Computed values

1. Hf₂OsIn (#123), in the Hf₂FeIn lattice: SCAN (remark: doubtful) mean Fermi velocity ⟨vF⟩ 3.098 10⁵ m/s
2. NbPt3 (I4/mmm), -1.2% biaxial strain in the (001) plane: AM05 mean Fermi velocity ⟨vF⟩ 4.748 10⁵ m/s
3. SnNiIn₂ (#156): rSCAN (remark: doubtful) mean Fermi velocity ⟨vF⟩ 7.558 10⁵ m/s
4. Ni3Ga (I4/mmm): HSE06 mean Fermi velocity ⟨vF⟩ 4.619 10⁵ m/s, polycrystalline shear modulus in the Voigt-Reuss-Hill approximation 68.03 GPa, VRH Young's modulus 182.8 GPa, elastic stiffness coefficient c11 279.3 GPa, elastic stiffness coefficient c12 120.3 GPa, elastic stiffness coefficient c13 183.4 GPa
5. ZrPo (#194): N12 mean Fermi velocity ⟨vF⟩ 1.808 10⁵ m/s
6. V2PdLi (P4/mmm): LDA (remark: doubtful) mean Fermi velocity ⟨vF⟩ 3.230 10⁵ m/s
7. MnPdPtNi (#47): PBEsol mean Fermi velocity ⟨vF⟩ 3.142 10⁵ m/s, maximum local spin moment 3.489 Bohr magnetons
8. Ti3Sn (Pm-3m), +1.12% shear strain between [110] and [001]: HSE06 (remark: doubtful) mean Fermi velocity ⟨vF⟩ 2.222 10⁵ m/s
9. LiNbPt₂ (#123): PBEsol (remark: doubtful) mean Fermi velocity ⟨vF⟩ 5.595 10⁵ m/s
10. VMnAl₂ (#123): r2SCAN (remark: doubtful) mean Fermi velocity ⟨vF⟩ 3.814 10⁵ m/s, polycrystalline shear modulus in the Voigt-Reuss-Hill approximation 87.05 GPa, VRH Young's modulus 212.4 GPa, elastic stiffness coefficient c11 304.0 GPa, elastic stiffness coefficient c12 11.90 GPa, elastic stiffness coefficient c13 74.58 GPa
11. silver selenide (Ag₂Se) (#164): LDA (VWN) (remark: doubtful) mean Fermi velocity ⟨vF⟩ 4.330 10⁵ m/s
12. CaIn₂Sb (#123), at 3 gigapascals: HSE06 (remark: doubtful) mean Fermi velocity ⟨vF⟩ 7.233 10⁵ m/s
13. PdCu (#59), in the PdAg lattice: MS1 mean Fermi velocity ⟨vF⟩ 3.720 10⁵ m/s
14. Pd₃Cd (#221), in the Pd₃In lattice: r2SCAN (remark: doubtful) mean Fermi velocity ⟨vF⟩ 3.378 10⁵ m/s
15. RuPtRhAl (#216): rVV10 mean Fermi velocity ⟨vF⟩ 1.899 10⁵ m/s
16. W₃Al (#123): r2SCAN (remark: doubtful) mean Fermi velocity ⟨vF⟩ 4.100 10⁵ m/s